Task: estimate the r2SCAN result for VNi9Ga2 [P4/mmm] (remark: metallic, and in good metals electrons carry most of the heat).
Answer: B/G 2.17, longitudinal elastic wave velocity (vl) 6.20 km s⁻¹, sound velocity vT (shear mode) 3.31 km s⁻¹, average elastic wave velocity vm 3.70 km s⁻¹, Debye temperature 496 K and minimum lattice thermal conductivity κ_min 1.4 W/m-K

Q: What does r²SCAN+rVV10 give for K3AgSn3Se8 [P4/nbm]?
A: The B/G is 1.79, the longitudinal elastic wave velocity (vl) is 2.92 km s⁻¹, the sound velocity vT (shear mode) is 1.65 km s⁻¹, the average elastic wave velocity vm is 1.84 km s⁻¹, the Debye temperature is 178 K and the minimum lattice thermal conductivity κ_min is 0.37 W/m-K.

Q: What does r2SCAN give for NiPt2Zn4 [R-3m] (remark: metallic, and in good metals electrons carry most of the heat)?
A: The B/G is 6.06, the longitudinal elastic wave velocity (vl) is 3.97 km s⁻¹, the sound velocity vT (shear mode) is 1.46 km s⁻¹, the average elastic wave velocity vm is 1.66 km s⁻¹, the Debye temperature is 202 K and the minimum lattice thermal conductivity κ_min is 0.64 W/m-K.

Task: estimate the r2SCAN result for KGa(SeO3)2 [Pnma].
Answer: B/G 1.50, longitudinal elastic wave velocity (vl) 4.57 km s⁻¹, sound velocity vT (shear mode) 2.72 km s⁻¹, average elastic wave velocity vm 3.01 km s⁻¹, Debye temperature 366 K and minimum lattice thermal conductivity κ_min 0.93 W/m-K

Task: estimate the r2SCAN result for MgAuAl [Pnma] (remark: metallic, and in good metals electrons carry most of the heat).
Answer: B/G 2.92, longitudinal elastic wave velocity (vl) 4.23 km s⁻¹, sound velocity vT (shear mode) 2.05 km s⁻¹, average elastic wave velocity vm 2.31 km s⁻¹, Debye temperature 262 K and minimum lattice thermal conductivity κ_min 0.68 W/m-K

Q: What does r2SCAN give for AgInW2O8 [P2/c]?
A: The B/G is 2.88, the longitudinal elastic wave velocity (vl) is 4.55 km s⁻¹, the sound velocity vT (shear mode) is 2.22 km s⁻¹, the average elastic wave velocity vm is 2.49 km s⁻¹, the Debye temperature is 319 K and the minimum lattice thermal conductivity κ_min is 0.92 W/m-K.

Task: estimate the r²SCAN+U result for BaNiIrO6 [P312].
Answer: B/G 2.53, longitudinal elastic wave velocity (vl) 5.05 km s⁻¹, sound velocity vT (shear mode) 2.57 km s⁻¹, average elastic wave velocity vm 2.88 km s⁻¹, Debye temperature 354 K and minimum lattice thermal conductivity κ_min 0.97 W/m-K

Q: What does r²SCAN+U give for MnAsO4 [Cmmm]?
A: The B/G is 1.79, the longitudinal elastic wave velocity (vl) is 7.45 km s⁻¹, the sound velocity vT (shear mode) is 4.21 km s⁻¹, the average elastic wave velocity vm is 4.68 km s⁻¹, the Debye temperature is 645 K and the minimum lattice thermal conductivity κ_min is 1.9 W/m-K.

Task: estimate the r²SCAN+U result for NiMnV4O12 [C2].
Answer: B/G 1.94, longitudinal elastic wave velocity (vl) 5.50 km s⁻¹, sound velocity vT (shear mode) 3.04 km s⁻¹, average elastic wave velocity vm 3.39 km s⁻¹, Debye temperature 423 K and minimum lattice thermal conductivity κ_min 1.1 W/m-K

Q: What does r2SCAN give for CoInAl4 [Pmma] (remark: metallic, and in good metals electrons carry most of the heat)?
A: The B/G is 1.97, the longitudinal elastic wave velocity (vl) is 5.85 km s⁻¹, the sound velocity vT (shear mode) is 3.22 km s⁻¹, the average elastic wave velocity vm is 3.59 km s⁻¹, the Debye temperature is 420 K and the minimum lattice thermal conductivity κ_min is 1.1 W/m-K.

Task: estimate the r2SCAN result for CaScF5 [C2/c].
Answer: B/G 2.37, longitudinal elastic wave velocity (vl) 6.47 km s⁻¹, sound velocity vT (shear mode) 3.36 km s⁻¹, average elastic wave velocity vm 3.76 km s⁻¹, Debye temperature 450 K and minimum lattice thermal conductivity κ_min 1.2 W/m-K

Task: estimate the r2SCAN result for LaCoGeSi2 [I4mm] (remark: metallic, and in good metals electrons carry most of the heat).
Answer: B/G 1.64, longitudinal elastic wave velocity (vl) 5.75 km s⁻¹, sound velocity vT (shear mode) 3.33 km s⁻¹, average elastic wave velocity vm 3.70 km s⁻¹, Debye temperature 425 K and minimum lattice thermal conductivity κ_min 1.0 W/m-K

Task: estimate the r2SCAN result for Sc3InO [Imma] (remark: metallic, and in good metals electrons carry most of the heat).
Answer: B/G 1.53, longitudinal elastic wave velocity (vl) 6.08 km s⁻¹, sound velocity vT (shear mode) 3.59 km s⁻¹, average elastic wave velocity vm 3.98 km s⁻¹, Debye temperature 453 K and minimum lattice thermal conductivity κ_min 1.1 W/m-K

Q: What does r2SCAN give for TaIrSi [Pnma] (remark: metallic, and in good metals electrons carry most of the heat)?
A: The B/G is 2.00, the longitudinal elastic wave velocity (vl) is 5.54 km s⁻¹, the sound velocity vT (shear mode) is 3.03 km s⁻¹, the average elastic wave velocity vm is 3.38 km s⁻¹, the Debye temperature is 411 K and the minimum lattice thermal conductivity κ_min is 1.1 W/m-K.

Q: What does r2SCAN give for HfTi2Ni2Pd2As4 [Pm] (remark: metallic, and in good metals electrons carry most of the heat)?
A: The B/G is 2.35, the longitudinal elastic wave velocity (vl) is 5.16 km s⁻¹, the sound velocity vT (shear mode) is 2.69 km s⁻¹, the average elastic wave velocity vm is 3.00 km s⁻¹, the Debye temperature is 355 K and the minimum lattice thermal conductivity κ_min is 0.92 W/m-K.

Q: What does r²SCAN+rVV10 give for C22H34N2Ni2O20 [P-1]?
A: The B/G is 2.43, the longitudinal elastic wave velocity (vl) is 5.06 km s⁻¹, the sound velocity vT (shear mode) is 2.61 km s⁻¹, the average elastic wave velocity vm is 2.92 km s⁻¹, the Debye temperature is 425 K and the minimum lattice thermal conductivity κ_min is 1.4 W/m-K.

Q: What does r²SCAN+U give for RbCoF4 [P-1]?
A: The B/G is 2.56, the longitudinal elastic wave velocity (vl) is 3.16 km s⁻¹, the sound velocity vT (shear mode) is 1.60 km s⁻¹, the average elastic wave velocity vm is 1.80 km s⁻¹, the Debye temperature is 212 K and the minimum lattice thermal conductivity κ_min is 0.56 W/m-K.

Q: What does r²SCAN+rVV10 give for Y5Sc3Sb8 [R-3m] (remark: metallic, and in good metals electrons carry most of the heat)?
A: The B/G is 1.67, the longitudinal elastic wave velocity (vl) is 4.59 km s⁻¹, the sound velocity vT (shear mode) is 2.65 km s⁻¹, the average elastic wave velocity vm is 2.94 km s⁻¹, the Debye temperature is 289 K and the minimum lattice thermal conductivity κ_min is 0.60 W/m-K.

Q: What does r2SCAN give for Ba2NdSbO6 [Fm-3m]?
A: The B/G is 1.97, the longitudinal elastic wave velocity (vl) is 5.88 km s⁻¹, the sound velocity vT (shear mode) is 3.24 km s⁻¹, the average elastic wave velocity vm is 3.61 km s⁻¹, the Debye temperature is 427 K and the minimum lattice thermal conductivity κ_min is 1.1 W/m-K.

Q: What does r2SCAN give for Sc3Zr3NiTe2 [P-62m] (remark: metallic, and in good metals electrons carry most of the heat)?
A: The B/G is 1.89, the longitudinal elastic wave velocity (vl) is 5.00 km s⁻¹, the sound velocity vT (shear mode) is 2.79 km s⁻¹, the average elastic wave velocity vm is 3.10 km s⁻¹, the Debye temperature is 331 K and the minimum lattice thermal conductivity κ_min is 0.76 W/m-K.

Task: estimate the r2SCAN result for BaLaB12 [Fm-3m] (remark: metallic, and in good metals electrons carry most of the heat).
Answer: B/G 1.16, longitudinal elastic wave velocity (vl) 8.90 km s⁻¹, sound velocity vT (shear mode) 5.64 km s⁻¹, average elastic wave velocity vm 6.20 km s⁻¹, Debye temperature 840 K and minimum lattice thermal conductivity κ_min 2.3 W/m-K

Task: estimate the r²SCAN+rVV10 result for RbHC4O4Cl6 [C2/c].
Answer: B/G 2.15, longitudinal elastic wave velocity (vl) 3.13 km s⁻¹, sound velocity vT (shear mode) 1.68 km s⁻¹, average elastic wave velocity vm 1.88 km s⁻¹, Debye temperature 213 K and minimum lattice thermal conductivity κ_min 0.53 W/m-K

Task: estimate the r²SCAN+rVV10 result for BaSb3 [C2/m] (remark: metallic, and in good metals electrons carry most of the heat).
Answer: B/G 1.56, longitudinal elastic wave velocity (vl) 3.16 km s⁻¹, sound velocity vT (shear mode) 1.86 km s⁻¹, average elastic wave velocity vm 2.06 km s⁻¹, Debye temperature 188 K and minimum lattice thermal conductivity κ_min 0.36 W/m-K

Task: estimate the r2SCAN result for BaAuGa2Sn [I4mm] (remark: metallic, and in good metals electrons carry most of the heat).
Answer: B/G 2.50, longitudinal elastic wave velocity (vl) 3.33 km s⁻¹, sound velocity vT (shear mode) 1.70 km s⁻¹, average elastic wave velocity vm 1.91 km s⁻¹, Debye temperature 195 K and minimum lattice thermal conductivity κ_min 0.44 W/m-K

Q: What does r2SCAN give for Mn5Fe2 [C2/c] (remark: metallic, and in good metals electrons carry most of the heat)?
A: The B/G is 2.27, the longitudinal elastic wave velocity (vl) is 4.60 km s⁻¹, the sound velocity vT (shear mode) is 2.42 km s⁻¹, the average elastic wave velocity vm is 2.71 km s⁻¹, the Debye temperature is 340 K and the minimum lattice thermal conductivity κ_min is 0.94 W/m-K.

Q: What does r2SCAN give for Li2ZnGeO4 [Pmn21]?
A: The B/G is 2.06, the longitudinal elastic wave velocity (vl) is 6.13 km s⁻¹, the sound velocity vT (shear mode) is 3.33 km s⁻¹, the average elastic wave velocity vm is 3.71 km s⁻¹, the Debye temperature is 502 K and the minimum lattice thermal conductivity κ_min is 1.5 W/m-K.

Task: estimate the r2SCAN result for LaPdIn4Ga2 [P4/mmm] (remark: metallic, and in good metals electrons carry most of the heat).
Answer: B/G 2.29, longitudinal elastic wave velocity (vl) 3.90 km s⁻¹, sound velocity vT (shear mode) 2.05 km s⁻¹, average elastic wave velocity vm 2.29 km s⁻¹, Debye temperature 241 K and minimum lattice thermal conductivity κ_min 0.55 W/m-K

Task: estimate the r²SCAN+rVV10 result for La8GeP3Te4 [R-3m] (remark: metallic, and in good metals electrons carry most of the heat).
Answer: B/G 1.77, longitudinal elastic wave velocity (vl) 4.41 km s⁻¹, sound velocity vT (shear mode) 2.50 km s⁻¹, average elastic wave velocity vm 2.78 km s⁻¹, Debye temperature 264 K and minimum lattice thermal conductivity κ_min 0.53 W/m-K

Q: What does r2SCAN give for Y4Zn3Sn [R-3m] (remark: metallic, and in good metals electrons carry most of the heat)?
A: The B/G is 1.78, the longitudinal elastic wave velocity (vl) is 4.42 km s⁻¹, the sound velocity vT (shear mode) is 2.50 km s⁻¹, the average elastic wave velocity vm is 2.78 km s⁻¹, the Debye temperature is 289 K and the minimum lattice thermal conductivity κ_min is 0.64 W/m-K.

Q: What does r2SCAN give for NiRhIr [C2/m] (remark: metallic, and in good metals electrons carry most of the heat)?
A: The B/G is 2.02, the longitudinal elastic wave velocity (vl) is 5.40 km s⁻¹, the sound velocity vT (shear mode) is 2.95 km s⁻¹, the average elastic wave velocity vm is 3.29 km s⁻¹, the Debye temperature is 417 K and the minimum lattice thermal conductivity κ_min is 1.1 W/m-K.

Q: What does r2SCAN give for glaserite-type Cs1.5Na0.5MoO4?
A: The B/G is 2.17, the longitudinal elastic wave velocity (vl) is 3.18 km s⁻¹, the sound velocity vT (shear mode) is 1.70 km s⁻¹, the average elastic wave velocity vm is 1.90 km s⁻¹, the Debye temperature is 207 K and the minimum lattice thermal conductivity κ_min is 0.49 W/m-K.

Task: estimate the r²SCAN+U result for ordered K1.5Na0.5FeO4 [P-3m1].
Answer: B/G 1.74, longitudinal elastic wave velocity (vl) 4.60 km s⁻¹, sound velocity vT (shear mode) 2.62 km s⁻¹, average elastic wave velocity vm 2.92 km s⁻¹, Debye temperature 349 K and minimum lattice thermal conductivity κ_min 0.88 W/m-K